Computed values

amorphous InGaZnO4 generated with a cooling rate of 3 K/ps, O atom (bonded to 2 In, 1 Ga and 1 Zn; 3.39 Å from the defect) at an O vacancy (charge 0; the missing O was bonded to 1 Ga and 2 Zn; nearest metals Zn at 1.5 Å, Ga at 1.7 Å, Zn at 1.9 Å, Zn at 3.2 Å and Zn at 3.5 Å) / r²SCAN (remark: such values missed their lab check; a learned potential made the glass) / NQCC C_Q for ¹⁷O: 2.45 MHz / EFG asymmetry parameter η: 0.75
a-InGaZnO (In:Ga:Zn = 1:3:2), O atom (bonded to 2 Ga and 1 Zn; 2.56 Å from the defect) at an O vacancy holding two H (charge +2; as one H on metal and a hydroxyl; the missing O was bonded to 2 In, 1 Ga and 1 Zn; nearest metals Ga at 1.7 Å, In at 2.2 Å, Zn at 2.6 Å, In at 2.7 Å and Ga at 3.7 Å) / HSE06 on r2SCAN geometries (remark: such values missed their lab check; a learned potential made the glass) / NQCC C_Q for ¹⁷O: 4.65 MHz
amorphous-phase Ga2O3, O atom (bonded to 3 Ga; 3.04 Å from the defect) at an O vacancy holding one H (charge -1; as H on metal; the missing O was bonded to 3 Ga; nearest metals Ga at 1.6 Å, Ga at 1.9 Å, Ga at 2.4 Å, Ga at 3.2 Å and Ga at 3.5 Å) / LAK on r2SCAN geometries (remark: such values missed their lab check; a learned potential made the glass; metals trap two of the electrons, and in HSE06 such forms are almost never as stable as charge +1) / NQCC C_Q for ¹⁷O: 5.08 MHz
amorphous Ga-Zn oxide (Ga:Zn = 1:2), O atom (of a hydroxyl; neighbours Zn at 1.89 Å (which has 4 O), Zn at 2.13 Å (6 O); H at 0.967 Å; 0.97 Å from the defect) at interstitial H (charge -1; as a hydroxyl; nearest metals Ga at 2.3 Å, Zn at 2.3 Å, Zn at 2.4 Å, Zn at 2.6 Å and Zn at 2.7 Å) / HSE06 on r2SCAN geometries (remark: such values missed their lab check; a learned potential made the glass; metals trap two of the electrons, and in HSE06 such forms are almost never as stable as charge +1; includes a lasting rearrangement of the glass) / NQCC C_Q for ¹⁷O: -6.13 MHz / EFG asymmetry parameter η: 0.74
a-InGaZnO (In:Ga:Zn = 5:1:6), O atom (bonded to 1 In and 3 Zn at 1.96 to 2.10 Å), defect-free, quenched sample 1 / r2SCAN with semicore states (remark: such values missed their lab check; a learned potential made the glass) / NQCC C_Q for ¹⁷O: 4.13 MHz